Computed values

| crystal | space group | theory | hole mass (harmonic mean over directions) [m_e] |
|---|---|---|---|
| MgZn2SeTe2 | P3m1 | PBEsol+D3(BJ) | 0.247 |